## CuAl [P4/mmm]
AM05 results
minimum optical phonon frequency ω_min at the Γ point (imaginary modes negative): 241.8 cm^-1

## tantalum tetrafluoride (TaF4) [I4/mmm, tetragonal], (001)-plane biaxial strain: -3%
rVV10 results
minimum optical phonon frequency ω_min at the Γ point (imaginary modes negative): 123.9 cm^-1

## Ta2Pb [Cmcm, orthorhombic]
MACE-MPA-0 (machine-learned potential) results
minimum optical phonon frequency ω_min at the Γ point (imaginary modes negative): 43.23 cm^-1

## PtAu2 [C2/m, monoclinic], under uniaxial strain of -2.4% in the [100] direction
CHGNet 0.3.0 (machine-learned potential) results
minimum optical phonon frequency ω_min at the Γ point (imaginary modes negative): 27.23 cm^-1

## TiTa2Cr [P4/mmm]
r2SCAN results
minimum optical phonon frequency ω_min at the Γ point (imaginary modes negative): 68.93 cm^-1

## HfPt2S6 [R-3]
r²SCAN+D3(BJ) results
minimum optical phonon frequency ω_min at the Γ point (imaginary modes negative): -37.91 cm^-1

## TiNbSe4 [P2/m, monoclinic]
optB88-vdW results
minimum optical phonon frequency ω_min at the Γ point (imaginary modes negative): 100.5 cm^-1

## aluminum monoxycarbide (Al2CO) [R-3m, rhombohedral], (11-20)-plane biaxial strain: +2%
r2SCAN results
minimum optical phonon frequency ω_min at the Γ point (imaginary modes negative): 143.9 cm^-1

## CaScAu2Ga2 [P-3m1, trigonal]
PBEsol results
minimum optical phonon frequency ω_min at the Γ point (imaginary modes negative): 66.62 cm^-1

## Ni2Pt2Al [C2/m, monoclinic]
EAM (force field) results
minimum optical phonon frequency ω_min at the Γ point (imaginary modes negative): 97.14 cm^-1

## LaNi2As2 [I4/mmm, tetragonal], (001)-plane biaxial strain: -0.75%
HSE06 results
minimum optical phonon frequency ω_min at the Γ point (imaginary modes negative): 56.60 cm^-1

## Sc3YO [Pm-3m, cubic], P = 0.5 GPa
PBEsol results
minimum optical phonon frequency ω_min at the Γ point (imaginary modes negative): 179.8 cm^-1